We ran rev-vdW-DF2 on MoO₂(acac)2 on Mo(110) with 14.3 Zn/nm² preadsorbed (1.75 nm² cell, acac: acetylacetonate) (remark: this method missed its lab check on clean surfaces; an adsorbed state may be short-lived; it binds differently on the clean surface) and found that its change in adsorption energy from the clean surface (positive if weaker) is 4.32 eV.

We ran optB88-vdW//rev-vdW-DF2 on Ru(dmpd)2 adsorbed on Ru(0001) precovered with 7.5 NH per nm² (1.59 nm² cell, dmpd: 2,4-dimethylpentadienyl) (remark: the same calculation in rev-vdW-DF2 missed its lab check on clean surfaces; the layer has a lower arrangement that the search missed; it binds differently on the clean surface) and found that its change in adsorption energy from the clean surface (positive if weaker) is 0.95 eV.

When adsorbed SiH₃N(CH₃)₂ on the mixed Ru/Si-terminated (110) surface of CsCl-type RuSi with a precoverage of 14.4 Si atoms per nm² (supercell area of 0.97 nm²) is calculated with rev-vdW-DF2 (remark: this method missed its lab check on clean surfaces; it may split as it lands; it binds differently on the clean surface), the change in adsorption energy from the clean surface (positive if weaker) is 1.43 eV.

We ran rev-vdW-DF2 on Al(N(CH3)2)3 adsorbed on Al-terminated θ-CuAl2(001) precovered with 6.6 I per nm² (1.83 nm² cell) (remark: this method missed its lab check on clean surfaces; it binds differently on the clean surface) and found that its change in adsorption energy from the clean surface (positive if weaker) is 1.94 eV.

When RhCl₃* on Al/Rh-terminated RhAl(110) precovered with 4.9 C₂H₅/nm² (supercell area of 1.01 nm²) is calculated with RPBE//rev-vdW-DF2 (remark: the same calculation in rev-vdW-DF2 missed its lab check on clean surfaces; an adsorbed state may be short-lived; it may split as it lands), the change in adsorption energy from the clean surface (positive if weaker) is 2.02 eV.

When RhCl(PF₃)₂ on O-precovered Rh(111) (5.1 O/nm²) (supercell area of 1.57 nm²) is calculated with rev-vdW-DF2 (remark: this method missed its lab check on clean surfaces; it may split as it lands), the change in adsorption energy from the clean surface (positive if weaker) is 0.67 eV.

We ran rev-vdW-DF2 on TaF5 adsorbed on Al-terminated Al3Ta(110) precovered with 17.2 H per nm² (1.4 nm² cell) (remark: this method missed its lab check on clean surfaces; the surface itself rearranges; the search may have missed a lower arrangement of the layer; may include a further rebuilding of the surface; it binds differently on the clean surface) and found that its change in adsorption energy from the clean surface (positive if weaker) is 0.88 eV.

When N₂H₄(ad) on an Ir(111) slab preloaded with 1.9 acac ligands per nm² (1.61 nm² cell, acac: acetylacetonate) is calculated with RPBE//rev-vdW-DF2 (remark: the same calculation in rev-vdW-DF2 missed its lab check on clean surfaces; the clean surface's cell may differ in width), the change in adsorption energy from the clean surface (positive if weaker) is -0.02 eV.

We ran RPBE//rev-vdW-DF2 on SiCl4 adsorbed on Si-terminated NiSi2(111) precovered with 15.6 Ni per nm² (1.15 nm² cell) (remark: the same calculation in rev-vdW-DF2 missed its lab check on clean surfaces; it binds differently on the clean surface) and found that its change in adsorption energy from the clean surface (positive if weaker) is 0.08 eV.

We ran optB88-vdW//rev-vdW-DF2 on Ni(CH₂CHCH₂)₂* on Al/Ni-terminated NiAl(110) precovered with 5.3 C₂H₅/nm² (supercell area of 0.94 nm²) (remark: the same calculation in rev-vdW-DF2 missed its lab check on clean surfaces; the layer has a lower arrangement that the search missed; it binds differently on the clean surface) and found that its change in adsorption energy from the clean surface (positive if weaker) is 0.43 eV.

When SiCl₂SiCl₃ on the Si-terminated tetragonal WSi₂(112) surface at an initial N coverage of 4.8 atoms/nm² (supercell area of 1.24 nm²) is calculated with rev-vdW-DF2 (remark: this method missed its lab check on clean surfaces; the surface itself rearranges; the layer rearranges into a lower form than its reference; an adsorbed state may be short-lived), the change in adsorption energy from the clean surface (positive if weaker) is 0.18 eV.

We ran rev-vdW-DF2 on SiH3N(CH3)2 adsorbed on Si-terminated MnP-type RhSi(011) (axes b < a < c) precovered with 3.8 N(CH3)2 per nm² (1.58 nm² cell) (remark: this method missed its lab check on clean surfaces; an adsorbed state may be short-lived; it may split as it lands; it binds differently on the clean surface) and found that its change in adsorption energy from the clean surface (positive if weaker) is 1.41 eV.

When SiH3Cl adsorbed on Ni/Si-terminated NiSi(111) precovered with 1.7 CH2CHCH2 per nm² (1.16 nm² cell) is calculated with r2SCAN+rVV10//rev-vdW-DF2 (remark: the same calculation in rev-vdW-DF2 missed its lab check on clean surfaces; it binds differently on the clean surface), the change in adsorption energy from the clean surface (positive if weaker) is -0.26 eV.

When Si3H8 adsorbed on Si-terminated CoSi2(111) precovered with 5.4 Co per nm² (1.12 nm² cell) is calculated with rev-vdW-DF2 (remark: this method missed its lab check on clean surfaces; a pose with a barely broken bond is lower; an adsorbed state may be short-lived; it may split as it lands; it binds differently on the clean surface), the change in adsorption energy from the clean surface (positive if weaker) is -2.56 eV.

We ran optB88-vdW//rev-vdW-DF2 on Al(CH3)3 adsorbed on Al-terminated RuAl(100) precovered with 1.9 chd per nm² (1.61 nm² cell, chd: 1,3-cyclohexadiene) (remark: the same calculation in rev-vdW-DF2 missed its lab check on clean surfaces; the clean surface's cell may differ in width) and found that its change in adsorption energy from the clean surface (positive if weaker) is -0.09 eV.

We ran RPBE//rev-vdW-DF2 on SiH₂Cl₂* on Co/Si-terminated CoSi(100) precovered with 4.3 PF₃/nm² (supercell area of 1.17 nm²) (remark: the same calculation in rev-vdW-DF2 missed its lab check on clean surfaces; an adsorbed state may be short-lived; it may split as it lands) and found that its change in adsorption energy from the clean surface (positive if weaker) is 1.30 eV.

We ran rev-vdW-DF2 on TiBr4 adsorbed on Al-terminated γ-TiAl(110) precovered with 3.7 CH3CH(CH2)CH3 per nm² (supercell area of 1.37 nm²) (remark: this method missed its lab check on clean surfaces; the surface itself rearranges; the program warned about an electronic state; an adsorbed state may be short-lived; may include a further rebuilding of the surface; it binds differently on the clean surface) and found that its change in adsorption energy from the clean surface (positive if weaker) is 1.96 eV.

We ran optB88-vdW//rev-vdW-DF2 on Sc(N(CH3)2)3 adsorbed on Al/Sc-terminated Al3Sc(111) precovered with 6.9 CH3 per nm² (supercell area of 2.03 nm²) (remark: the same calculation in rev-vdW-DF2 missed its lab check on clean surfaces; it binds differently on the clean surface) and found that its change in adsorption energy from the clean surface (positive if weaker) is 1.44 eV.

We ran r2SCAN+rVV10//rev-vdW-DF2 on SiH3N(CH3)2 adsorbed on Si-terminated C54-TiSi2(111) precovered with 1.7 C6H6 per nm² (1.82 nm² cell) (remark: the same calculation in rev-vdW-DF2 missed its lab check on clean surfaces; an adsorbed state may be short-lived; the clean surface's cell may differ in width) and found that its change in adsorption energy from the clean surface (positive if weaker) is 0.04 eV.

When Al(CH₃)₂Cl* on Al/Co-terminated CoAl(110) precovered with 6.6 CH₃/nm² (supercell area of 0.91 nm²) is calculated with optB88-vdW//rev-vdW-DF2 (remark: the same calculation in rev-vdW-DF2 missed its lab check on clean surfaces; the layer rearranges into a higher form than its reference, and a lower one may exist; an adsorbed state may be short-lived; it may split as it lands), the change in adsorption energy from the clean surface (positive if weaker) is 1.02 eV.

We ran r2SCAN+rVV10//rev-vdW-DF2 on NH2 adsorbed on Si-terminated tetragonal MoSi2(112) precovered with 16.9 Si per nm² (1.24 nm² cell) (remark: the same calculation in rev-vdW-DF2 missed its lab check on clean surfaces; the surface itself rearranges; the layer rearranges into a lower form than its reference) and found that its change in adsorption energy from the clean surface (positive if weaker) is -0.12 eV.

When Al(C₂H₅)₃ on Al/Ir-terminated IrAl(110) in the presence of preadsorbed chlorine (6.8 × 10¹⁴ atoms/cm²) (supercell area of 1.02 nm²) is calculated with RPBE//rev-vdW-DF2 (remark: the same calculation in rev-vdW-DF2 missed its lab check on clean surfaces; an adsorbed state may be short-lived; it may split as it lands; a bond is so stretched that an adsorbate may be little more than its pieces; it binds differently on the clean surface), the change in adsorption energy from the clean surface (positive if weaker) is 0.88 eV.